Task: estimate the optB86b-vdW result for a (11$\bar{2}$0)-oriented surface of rhombohedral Co$_2$VSi$_3$ [R3m] (7.5 Å thick film).
Answer: DOS within ~0.2 eV of E$_F$ 0.679 states/eV per atom

Q: What does DFT-PBEsol give for a (010)-oriented surface of monoclinic Ag$_2$Te$_2$Se [C2/m] (8.2 Å thick film)?
A: The mean nearest-neighbor separation is 2.657 Å, the separation of the film's two opposite outermost atomic planes is 6.677 Å and the smallest interatomic separation is 2.593 Å.

Q: What does DFT-PBEsol give for monoclinic BaSeS [Cc] (remark: doubtful)?
A: The total (electronic + ionic) dielectric constant is 11.9.

Q: What does DFT-PBEsol give for a (100)-oriented surface of tetragonal Ta$_5$Ti$_2$ [I4/mmm] (4.9 Å thick film)?
A: The calculated electronic band gap is 0.00 eV.

Q: What does DFT-PBEsol give for a neutral boron vacancy in triclinic La$_5$B$_2$N$_4$O$_2$ [P$\bar{1}$] (cell size N$_{atoms}$ = 26) (remark: doubtful: it relaxed to a cell whose proportions differ from the given one's by over 8%)?
A: The DOS within ~0.4 eV of E$_F$ is 0.235 states/eV per atom.

Task: estimate the vdW-DF3-opt2 result for a (0001)-oriented surface of rhombohedral bismuth sulfide (Bi$_2$S$_3$) [R$\bar{3}$c] (6.2 Å thick film).
Answer: conduction band minimum below the vacuum level 4.08 eV

Q: What does HSE06+D3(BJ) give for an isolated sheet of monoclinic SnGeSb$_4$Te$_8$ [Pm] (1-layer) (remark: doubtful)?
A: The ionisation energy is 5.49 eV.

Task: estimate the DFT-PBEsol result for a (111)-oriented surface of cubic In$_2$Sc$_6$N [Fm$\bar{3}$m] (10.3 Å thick film).
Answer: surface energy 1.36 J/m^2

Task: estimate the DFT (r2SCAN) result for a (11$\bar{2}$0)-oriented surface of hexagonal RuMoGe [P$\bar{6}$m2] (10.5 Å thick film).
Answer: mean nearest-neighbor separation 2.525 Å, separation of the film's two opposite outermost atomic planes 8.961 Å and smallest interatomic separation 2.412 Å

Q: What does hybrid DFT (HSE06) give for an aluminum atom occupying a zinc lattice site in cubic ordered ZnSe$_{0.25}$Te$_{0.75}$ [P$\bar{4}$3m] (site fraction 1/16)?
A: The calculated widest gap in the density of states around E$_F$ is 1.882 eV and the calculated HOMO-LUMO energy gap ΔE$_{HL}$ is 0.000 eV.

Task: estimate the SevenNet-l3i5 (machine-learned potential) result for monoclinic AlCsSe$_2$ [C2/c].
Answer: mean atomic volume 37.2 Å³ per atom

Task: estimate the hybrid DFT (HSE06) result for a (100) film of NbPt3 (about 9 Å thick, with Au for the outermost Pt).
Answer: E$_{vac}$ − E$_F$ 5.11 eV

Task: estimate the DFT (r2SCAN) result for a neutral gold-on-magnesium antisite (site 2 of 5) in tetragonal In$_3$AuMg$_{12}$ [P4/mmm] (32-atom host supercell, chemical potentials taken from the elemental phases).
Answer: defect formation enthalpy ΔH$_f$ -0.74 eV

Task: estimate the HSE12s result for tetragonal GaZn$_3$Ba [I4mm].
Answer: calculated electronic band gap 0.00 eV

Task: estimate the DFT-PBEsol result for a neutral Ga vacancy (next to 3 As and 1 Sb) in Ga2B4As3Sb3 [P3m1] (36-atom cell, from the pure elements) (remark: doubtful).
Answer: defect formation enthalpy ΔH$_f$ 1.37 eV

Task: estimate the r²SCAN+rVV10 result for a (110)-oriented surface of cubic CoMn$_3$ [Fm$\bar{3}$m] (6.0 Å thick film).
Answer: DOS within ~0.2 eV of E$_F$ 0.494 states/eV per atom and largest atomic spin magnetic moment 4.123 μ_B

Task: estimate the DFT (r2SCAN) result for a neutral zinc vacancy (site 1 of 2) in tetragonal Zn$_6$CdMgSe$_8$ [P$\bar{4}$m2] (32-atom host supercell, chemical potentials taken from the elemental phases).
Answer: defect formation enthalpy ΔH$_f$ 3.82 eV

Task: estimate the DFT-PBEsol result for CaPb2Te3 [Immm].
Answer: hole eff. mass (directional harmonic avg.) 0.154 m_0, arithmetic mean of the Voigt and Reuss shear moduli 24.38 GPa, Young's modulus E in the Hill approximation 61.60 GPa, polycrystalline Poisson's ratio ν (Hill average) 0.264 and polycrystalline longitudinal elastic wave velocity v$_l$ 3.282 km/s

Q: What does DFT-PBEsol give for a neutral Ge vacancy in Ca2GeP2 [Cmc21] (30-atom cell, from the pure elements)?
A: The defect formation enthalpy ΔH$_f$ is 1.38 eV.

Task: estimate the DFT (r2SCAN) result for monoclinic Sn$_5$CdTeS$_5$ [Cm].
Answer: E$_{form}$ -0.41 eV/atom

Q: What does DFT (r2SCAN) give for a neutral Au vacancy in LaAuOS [Cmme] (32-atom cell, from the pure elements)?
A: The defect formation enthalpy ΔH$_f$ is 0.76 eV.

Q: What does DFT-PBEsol give for a (100)-oriented surface of tetragonal Sn$_5$AgSb$_4$ [I4/mmm] (12.0 Å thick film)?
A: The DOS within ~0.2 eV of E$_F$ is 0.433 states/eV per atom.

Task: estimate the r²SCAN0 result for a neutral phosphorus vacancy (site 1 of 4) in trigonal In$_6$NP$_4$As [P3m1] (cell size N$_{atoms}$ = 36) (remark: doubtful).
Answer: net magnetic moment of the simulation cell (spin only) 0.500 μ_B and largest atomic spin magnetic moment 0.067 μ_B

Task: estimate the DFT-PBEsol result for the (11-20) surface of Co2NiCu [R3m] (3.7 Å film).
Answer: mean nearest-neighbor separation 2.329 Å, separation of the film's two opposite outermost atomic planes 2.436 Å and smallest interatomic separation 2.218 Å